DFT results

TlH3As4O12 (P1, triclinic) was studied in r2SCAN, where its shortest H–O bond length equals 0.98 Å, its shortest As–O bond length equals 1.65 Å and its shortest Tl–O bond length equals 2.86 Å.

Within r2SCAN+U+rVV10, Ca2MnBr6 (P-31m) is found to have a shortest Mn–Br bond length of 2.72 Å and a shortest Ca–Br bond length of 2.88 Å.

Within r2SCAN, ordered Cs0.5Na2.5Au (Immm, orthorhombic) is found to have a shortest Na–Au bond length of 2.98 Å and a shortest Cs–Au bond length of 3.81 Å.

Within r2SCAN, Cu2Ni12Si7 (P-6, hexagonal) is found to have a shortest Ni–Si bond length of 2.23 Å and a shortest Ni–Cu bond length of 2.64 Å.

Within r2SCAN, Sm4NdN5 (I4, tetragonal) is found to have a shortest Sm–N bond length of 2.49 Å and a shortest Nd–N bond length of 2.51 Å.

Within r2SCAN+rVV10, AgTeSe2 (Pmn21) is found to have a shortest Te–Se bond length of 2.47 Å and a shortest Ag–Se bond length of 2.56 Å.

Within r2SCAN+U, TiMn3Ca2Sr2O12 (Pm, monoclinic) is found to have a shortest Mn–O bond length of 1.87 Å, a shortest Ti–O bond length of 1.92 Å, a shortest Ca–O bond length of 2.36 Å and a shortest Sr–O bond length of 2.50 Å.

Within r2SCAN, KV2SbO8 (C2/m) is found to have a shortest V–O bond length of 1.61 Å, a shortest Sb–O bond length of 1.97 Å and a shortest K–O bond length of 2.81 Å.

Zn3NiLa (Cmcm, orthorhombic) was studied in r2SCAN, where its shortest Ni–Zn bond length equals 2.44 Å and its shortest La–Ni bond length equals 3.00 Å.

Within r2SCAN, SrGdAgS3 (C2/m) is found to have a shortest Ag–S bond length of 2.53 Å, a shortest Gd–S bond length of 2.77 Å and a shortest Sr–S bond length of 3.01 Å.

Tl8Pb (I4/mmm) was studied in r2SCAN, where its shortest Tl–Tl distance equals 3.39 Å and its shortest Tl–Pb bond length equals 3.40 Å.

KSrMn2Br8 (P-3) was studied in r2SCAN+U+rVV10, where its shortest Mn–Br bond length equals 2.44 Å, its shortest Sr–Br bond length equals 3.02 Å and its shortest K–Br bond length equals 3.89 Å.

RbLuCu2P2 (P-3m1) was studied in r2SCAN, where its shortest Cu–P bond length equals 2.30 Å, its shortest Lu–P bond length equals 2.88 Å and its shortest Rb–Cu bond length equals 3.52 Å.

Nb2Ge (I4/mmm, tetragonal) was studied in r2SCAN, where its shortest Nb–Ge bond length equals 2.65 Å and its shortest Nb–Nb distance equals 2.68 Å.

Within r2SCAN, Ti3CuS6 (R-3, rhombohedral) is found to have a shortest Ti–S bond length of 2.41 Å and a shortest Cu–S bond length of 2.46 Å.

Within r2SCAN, Nb2ErRb3O8 (P-3m1, trigonal) is found to have a shortest Nb–O bond length of 1.79 Å, a shortest Er–O bond length of 2.24 Å and a shortest Rb–O bond length of 2.66 Å.

Zn2AuCa2 (C2/m, monoclinic) was studied in r2SCAN, where its shortest Zn–Zn distance equals 2.51 Å, its shortest Au–Zn bond length equals 2.62 Å and its shortest Ca–Zn bond length equals 3.09 Å.

Within r2SCAN, Zn9Ir4Zr11 (Cmmm, orthorhombic) is found to have a shortest Zr–Ir bond length of 2.63 Å, a shortest Zn–Zn distance of 2.77 Å, a shortest Ir–Zn bond length of 2.79 Å and a shortest Zr–Zn bond length of 2.86 Å.

Within r2SCAN, Pu3AlTl2O12 (C2/m, monoclinic) is found to have a shortest Al–O bond length of 1.86 Å, a shortest Pu–O bond length of 1.88 Å and a shortest Tl–O bond length of 2.84 Å.

Within r2SCAN, Ga4CO4 (Cmc21) is found to have a shortest Ga–O bond length of 1.82 Å and a shortest Ga–C bond length of 1.92 Å.

Within r2SCAN+U, NaCeCu2F8 (I422) is found to have a shortest Cu–F bond length of 1.90 Å, a shortest Ce–F bond length of 2.37 Å and a shortest Na–F bond length of 2.42 Å.

Within r2SCAN, PbMgCr2O8 (P-3m1) is found to have a shortest Cr–O bond length of 1.61 Å, a shortest Mg–O bond length of 2.06 Å and a shortest Pb–O bond length of 2.61 Å.

Within r2SCAN+rVV10, ZnY2Sb4 (P-4m2, tetragonal) is found to have a shortest Zn–Sb bond length of 2.65 Å, a shortest Sb–Sb distance of 3.02 Å and a shortest Y–Sb bond length of 3.17 Å.

Within r2SCAN+U, pyroxene CoSrGe2O6 is found to have a shortest Ge–O bond length of 1.72 Å, a shortest Co–O bond length of 2.10 Å and a shortest Sr–O bond length of 2.49 Å.

Within r2SCAN+rVV10, C3H3O3N2Br (P21/m) is found to have a shortest C–H bond length of 1.08 Å, a shortest O–N bond length of 1.21 Å, a shortest C–N bond length of 1.31 Å, a shortest C–O bond length of 1.31 Å and a shortest C–Br bond length of 1.84 Å.

SrZn3As3 (P63/m) was studied in r2SCAN+rVV10, where its shortest Zn–As bond length equals 2.43 Å and its shortest Sr–As bond length equals 3.21 Å.

Within r2SCAN+rVV10, AlNd3S6 (Cmc2_1, orthorhombic) is found to have a shortest Al–S bond length of 2.25 Å and a shortest Nd–S bond length of 2.75 Å.

Within r2SCAN+rVV10, SrSnGeBr6 (P42nm) is found to have a shortest Ge–Br bond length of 2.77 Å, a shortest Sn–Br bond length of 2.96 Å and a shortest Sr–Br bond length of 3.00 Å.

Ga3Al5 (Fmmm) was studied in r2SCAN, where its shortest Ga–Al bond length equals 2.82 Å and its shortest Al–Al distance equals 2.83 Å.

C8H3ClN3OS4 (Pna2_1, orthorhombic) was studied in r2SCAN+rVV10, where its shortest C–Cl bond length equals 1.73 Å.

Na3TlTe2O6 (P-3, trigonal) was studied in r2SCAN, where its shortest Te–O bond length equals 1.86 Å, its shortest Na–O bond length equals 2.33 Å and its shortest Tl–O bond length equals 2.90 Å.

MnZn2K2S4 (C2/m, monoclinic) was studied in r2SCAN, where its shortest Zn–S bond length equals 2.28 Å, its shortest Mn–S bond length equals 2.57 Å and its shortest K–S bond length equals 3.26 Å.